DFT results

the reaction WO2Cl2* → WOCl2* + O* on Si-terminated tetragonal WSi2(112) precovered with 7.2 H per nm² (1.24 nm² cell) was studied in harmonic transition-state theory on r2SCAN+rVV10//rev-vdW-DF2 (remark: the same calculation in rev-vdW-DF2 missed its lab check on clean surfaces' barriers; the layer rearranges into a higher form than its reference, and a lower one may exist; may be too fast, as any rise to the separated fragments isn't counted), where its log₁₀ of the forward rate constant k<sub>f</sub> (s⁻¹) at 200 °C equals 1.8, its log₁₀ of the forward rate constant k<sub>f</sub> (s⁻¹) at 300 °C equals 3.7 and its log₁₀ of the forward rate constant k<sub>f</sub> (s⁻¹) at 400 °C equals 5.0.
An ordered monolayer of the amine C8H19N (R-NH2 → RNH2*, R = octyl) on pristine tetragonal W<sub>2</sub>N (001), isostructural with β-Mo<sub>2</sub>N (molecular coverage 3.64 nm⁻², 2 per periodic cell) was studied in rev-vdW-DF2 (remark: this kind of calculation missed its lab check; such changes were mostly too negative), where its work function difference (coated minus uncoated) equals -2.23 eV.
Within r2SCAN+rVV10, ZrO<sub>2</sub>:In (6.25 cat%) in the monoclinic P21/c phase with compensating V_O on 1.56% of sites (epitaxial constraint: polar phase (111), biaxial strain +2%, orientation of lowest energy for this phase, 1 SQS, Zr<sub>30</sub>In<sub>2</sub>O<sub>63</sub>) is found to have a mean bond distance of In to its bonded neighbours of 2.173 angstrom.
Within r2SCAN, an O atom (bonded to 1 Ga and 2 Zn; 1.68 Å from the defect) at an O vacancy holding two H (charge +2; as one H on metal and a hydroxyl; the missing O was bonded to 2 Ga and 2 Zn; nearest metals Zn at 1.5 Å, Ga at 1.9 Å, Zn at 2.2 Å, Ga at 2.3 Å and Ga at 3.3 Å) in non-crystalline In–Ga–Zn oxide with [In]:[Ga]:[Zn] = 1:3:2 (remark: not checked against measurements; a learned potential made the glass; without the cell's charged background, about 0.2 eV higher per unit of positive charge; with the core hole its sign may differ) is found to have an initial-state contribution to the O 1s binding energy shift from the average over O atoms in the defect-free film of 0.10 eV and a defect-induced initial-state shift in the O 1s binding energy of the same atom of -0.19 eV.
An O atom (bonded to 2 Si at 1.64 to 1.70 Å with an angle of 152°; 2.5 Å from the defect's centre; 2.7 Å into the amorphous Si4O5N2 from the interface) at an O vacancy with added F (charge +1; 0.3 Å into the amorphous Si4O5N2 from the interface) in a stack of Si4O5N2 on Si(001) was studied in r2SCAN ΔSCF on HSE06 geometries (remark: atoms' shifts narrowly missed their lab check; one small model of the interface), where its O 1s core-level shift with respect to the mean binding energy in the interior of a-Si<sub>4</sub>O<sub>5</sub>N<sub>2</sub> without the defect equals 1.08 eV.
Mo(CO)6 on rutile SnO2(110) with a fluorinated surface of 4.7 terminal and 4.7 bridging F per nm² (coverage 0.78 per nm², intact) was studied in r2SCAN+rVV10 (remark: the gap nearly closes, so it's sensitive to the cell and method), where its shortest non-bonded adsorbate O to surface Sn distance equals 3.48 angstrom and its maximum change in Mo–C bond length upon adsorption equals 0.023 angstrom.
Within rev-vdW-DF2 on r2SCAN+rVV10 geometries, the reaction P=O + H2 → P(H)-OH of one molecule with one P=O bond in PSG with a cation fraction P/(P + Si) of 1/9 (model Si<sub>32</sub>P<sub>4</sub>O<sub>74</sub>) (at a 1.45 Å bond chosen as representative, where the P under attack has four O neighbors at 1.45, 1.57, 1.58 and 1.58 Å and the O of the double bond is bonded to 1 P) (remark: not checked against measurements; the glass is a bond-switching model) is found to have a ΔE(free molecule + empty glass → pre-reaction complex) of -0.10 eV.
Within RPBE//rev-vdW-DF2, the reaction Ru(C2H5)Cp(CO)2* → Ru(C2H5)(CO)2* + (Cp)* on Ru(10-15) precovered with 8.9 NH per nm² (simulation cell of 1.69 nm² in the surface plane) (remark: the barrier may be too high, as the path starts above the reactants' lowest state; only an estimate, as no saddle converged) is found to have an E<sub>TS</sub> − E(gas-phase reactant) of 3.28 eV.
Within HSE06 ΔSCF on r2SCAN+rVV10 geometries, a surface Hf atom (bonded to 5 O, and to S of the adsorbate; 1.7 Å below the adsorbate-free surface's top heavy atom) beside reacted EtSH (split into C2H5S (on Hf) and H (on O)) on pristine surface of amorphous HfO<sub>2</sub> (0.84 nm⁻² coverage) (remark: its lab check passed, but had no case like this; one small patch, and a learned potential made the glass; other products may be lower; less sure for a transition metal in a compound) is found to have a Hf 4f7/2 binding energy shift relative to the substrate peak of -0.20 eV.
vtms adsorbed on Al/Cu-terminated θ-CuAl2(101) (vtms: vinyltrimethylsilane, SiC5H12) was studied in optB88-vdW//rev-vdW-DF2 (remark: the same calculation in rev-vdW-DF2 missed its lab check on binding energies), where its harmonic-oscillator adsorption free energy at 10 Pa, 200 °C equals 0.38 eV, its harmonic-oscillator adsorption free energy at 10 Pa, 300 °C equals 0.66 eV and its harmonic-oscillator adsorption free energy at 10 Pa, 400 °C equals 0.94 eV.
Within harmonic transition-state theory on rev-vdW-DF2, the reaction Rh(cod)(Cp)* → Rh(Cp)* + cod* on Rh(111) precovered with 7.6 O per nm² (1.57 nm² cell, cod: 1,5-cyclooctadiene) (remark: this method missed its lab check on clean surfaces' barriers; the layer has a lower arrangement that the search missed; the saddle has no imaginary mode on a rigid slab; the search may have missed a lower arrangement of the layer; DFT didn't follow the whole path; may be too fast, as any rise to the separated fragments isn't counted) is found to have a log10 γ (reaction probability per gas-phase collision with the surface, no blocking by the layer, 300 °C) of -11.4.
Within r2SCAN on r2SCAN+rVV10 geometries, a surface O atom (bonded to H and Zn, and to Al of the adsorbate; donating an H bond to O; 0.7 Å above the adsorbate-free surface's top heavy atom) beside reacted AlMe3 (split into C2H6Al (on O) and CH3 (on Zn)) on hydroxylated wurtzite ZnO(0001) (5.6 bridging OH/nm²) (0.92 nm⁻² coverage) (remark: the slab has an unscreened polarization field; other products may be lower) is found to have a Bader charge on O in the ground state of -1.46 e and an O Bader charge (core-hole state, incl. hole charge) of -0.91 e.